{"compound": "Cd2HgSTe2", "space_group": "P3m1", "method": "PET-MAD-S 1.6 (machine-learned potential)", "lowest optical phonon frequency at Γ (imaginary shown as negative) [1/cm]": 21.40}
{"compound": "ordered In0.5Sc0.5N", "space_group": "P3m1", "method": "PET-OMat-S (machine-learned potential)", "lowest optical phonon frequency at Γ (imaginary shown as negative) [1/cm]": 121.3}
{"compound": "CdZnSSe", "space_group": "P3m1", "system": "-0.75% biaxial strain in the (0001) plane", "method": "Stillinger-Weber (force field)", "lowest optical phonon frequency at Γ (imaginary shown as negative) [1/cm]": 93.84}
{"compound": "ordered Cd0.5Zn0.5Se", "space_group": "P63mc", "method": "r2SCAN meta-GGA", "lowest optical phonon frequency at Γ (imaginary shown as negative) [1/cm]": 31.11}
{"compound": "LiSbS2", "space_group": "R-3m", "method": "PET-OMAD-S (machine-learned potential)", "lowest optical phonon frequency at Γ (imaginary shown as negative) [1/cm]": 54.88}
{"compound": "Au2AgSn3", "space_group": "R-3c", "method": "DFT (PBEsol)", "lowest optical phonon frequency at Γ (imaginary shown as negative) [1/cm]": 37.73}
{"compound": "GaAlPAs", "space_group": "R3m", "system": "-1% biaxial strain in the (11-20) plane", "method": "DFT (PBEsol)", "lowest optical phonon frequency at Γ (imaginary shown as negative) [1/cm]": 76.13}
{"compound": "Al5P4As", "space_group": "I-4", "method": "DFT (PBEsol)", "lowest optical phonon frequency at Γ (imaginary shown as negative) [1/cm]": 133.8}